Calculated properties

r2SCAN meta-GGA predicts that Y₄AgIn (space group P4/mmm, #123) (remark: metallic, and in good metals electrons carry most of the heat) has a Wiedemann–Franz electronic thermal conductivity at 300 K of 6.6 W m-1 K-1, a B/G ratio of 1.96, a P-wave velocity VP of 4.02 km s⁻¹, a vt of 2.21 km s⁻¹, a mean sound velocity vm of 2.47 km s⁻¹, a Debye temperature (ΘD) of 241 K and a minimum lattice thermal conductivity of 0.51 W m-1 K-1.
r2SCAN meta-GGA predicts that Ti₄AlSnC₂ (space group P-6m2, #187) (remark: metallic, and in good metals electrons carry most of the heat) has a Wiedemann–Franz electronic thermal conductivity at 300 K of 48 W m-1 K-1, a B/G ratio of 1.30, a P-wave velocity VP of 7.55 km s⁻¹, a vt of 4.66 km s⁻¹, a mean sound velocity vm of 5.14 km s⁻¹, a Debye temperature (ΘD) of 629 K and a minimum lattice thermal conductivity of 1.6 W m-1 K-1.
r2SCAN+rVV10 predicts that La₅BiTe₄ (space group I4/mmm, #139) (remark: metallic, and in good metals electrons carry most of the heat) has a Wiedemann–Franz estimate of the electron thermal conductivity in r2SCAN at 300 K of 24 W m-1 K-1, a B/G ratio of 2.18, a P-wave velocity VP of 3.73 km s⁻¹, a vt of 1.99 km s⁻¹, a mean sound velocity vm of 2.22 km s⁻¹, a Debye temperature (ΘD) of 204 K and a minimum lattice thermal conductivity of 0.41 W m-1 K-1.
r2SCAN meta-GGA gives Ti₃MoAl₂ (space group P-3m1, #164) (remark: metallic, and in good metals electrons carry most of the heat) a Wiedemann–Franz electronic thermal conductivity at 300 K of 12 W m-1 K-1, a B/G ratio of 1.93, a P-wave velocity VP of 6.96 km s⁻¹, a vt of 3.85 km s⁻¹, a mean sound velocity vm of 4.29 km s⁻¹, a Debye temperature (ΘD) of 508 K and a minimum lattice thermal conductivity of 1.3 W m-1 K-1.